Calculated properties

Task: estimate the rev-vdW-DF2 result for the band of the scissor of NH2 bonded to Si (3 modes per cell) at the reacting site before the step N-H* + HfCp(NMe2)3 → N-Hf(C5H5)(NMe2)2* + HNMe2 on (0001) face of beta-Si3N4 carrying 6.0 NH2 sites and 6.0 NH sites per nm² (1.5 nm² per periodic cell) (remark: such values missed their lab check in r2SCAN+rVV10).
Answer: intensity-weighted average harmonic wavenumber 1480 cm-1

Task: estimate the PBEsol result for the band of the symmetric N-H stretch of NH2 bonded to Si (one mode per cell) at the reacting site after the step N-H* + SiMe3(NMe2) → N-SiMe3* + HNMe2 on Si(100)-(2×1), with one NH2 and one H on each dimer, and every NH2 on the same side of the row (1.2 nm² cell) (remark: the product may have lower forms).
Answer: ω_harm 3381 cm-1

Task: estimate the r²SCAN+rVV10 result for the band of the bend of OH bonded to Ta (the 2nd highest in wavenumber of 3 such; 2 modes per cell) on amorphous Ta2O5 surface carrying 4.7 × 10¹⁴ OH/cm² (1.3 nm² per periodic cell) (remark: such values missed their lab check in r2SCAN+rVV10; one small patch, and a learned potential made the glass).
Answer: intensity-weighted average harmonic wavenumber 610 cm-1 and harmonic vibrational frequency upon H-to-D isotopic substitution 489 cm-1

Task: estimate the HSE06 result for a substitutional C dopant (C_Ge) in Ge (at the measured lattice, charge 0, Td symmetry, local vibrational mode: the only one, 3-fold degenerate).
Answer: ω_harm (64-site cell, 1 k-point) 539 cm-1

Q: What does RPBE at r²SCAN's lattice give for a H–F defect pair (H_i–F_O) in ordered Hf0.5Zr0.5O2 (Pc) (polar orthorhombic phase, Hf and Zr in alternate (001) planes, charge 0, at a 3-fold site of O, C1 symmetry, local vibrational mode: the highest of 3)?
A: The ω_harm (96-site cell, 1 k-point) is 1559 cm-1.

Q: What does HSE06 at r²SCAN's lattice give for a Mg–B defect pair (Mg_Si–B_Si) in α-quartz SiO2 (charge 0, C1 symmetry, local vibrational mode: the highest of 4) (remark: its lab check passed, but had no case like this)?
A: The harmonic vibrational wavenumber is 1409 cm-1.

Q: What does PBEsol at r²SCAN's lattice give for interstitial C in alpha-Al2O3 (R-3c) (charge 0, C1 symmetry, local vibrational mode: the 2nd highest of 2, an asymmetric Al-C-Al stretch) (remark: its lab check passed, but had no case like this)?
A: The harmonic vibrational wavenumber is 949 cm-1.

Q: What does r2SCAN give for a N dopant on an O site (N_O) in β-Ga2O3 (C2/m) (charge -1, at a 4-fold site of O, Cs symmetry, local vibrational mode: the only one, mainly a stretch of Ga-N) (remark: its lab check passed, but had no case like this; may lie within the host's longitudinal optical band)?
A: The harmonic vibrational wavenumber is 846 cm-1, the ν̃_harm (¹⁴N → ¹⁵N at the defect's N) is 826 cm-1 and the harmonic vibrational wavenumber after ¹⁶O → ¹⁸O isotopic substitution of one O atom near the defect is 842 cm-1.